DFT results

With r²SCAN, we obtain for an In atom (bonded to 5 O at 2.06 to 2.28 Å) in am-InGaZnO4 (defect-free, melt-quenched sample 1) (remark: such values missed their lab check, which had only other elements; a learned potential made the glass) a ¹¹⁵In C_Q of -173 MHz and a quadrupolar asymmetry of 0.79.